## 4H-silicon carbide (P63mc), H substituting for C, 4H, C k site, +1 charge state, off-center H, free-carrier scattering neglected, defect concentration 1×10²⁰ cm⁻³
r2SCAN + T-matrix and Boltzmann transport results
remark: this method missed its lab check on dopants that give free carriers; the defect's scattering is probably a little low
in-plane (⊥ c) lattice thermal conductivity at room temperature: 129 W/m·K
c-axis lattice thermal conductivity κL at room temperature: 111 W/m·K